Within DFT-LDA, Ni6In2C [P4/mmm, tetragonal] is found to have a density of states within about 0.4 eV of the Fermi level of 0.651 states/eV per atom.
Te-site S (S_Te) (4-fold site) in V4AgTe8 [I-4m2, tetragonal] (1 out of 16) was studied in PBEsol+DMFT, where its largest lasting moment of a d shell in the paramagnet equals 1.716 μB and its largest instantaneous moment of a d shell equals 2.415 μB.
A neutral Ni vacancy in YNiCu [Pmma] (24-atom cell, from the pure elements) was studied in DFT (PBEsol), where its formation energy equals 0.94 eV.
Within TASK, the (0 1 0) face of KBr2 [C2/m, monoclinic] (4.9 Å thin film) is found to have an electron affinity of 3.65 eV.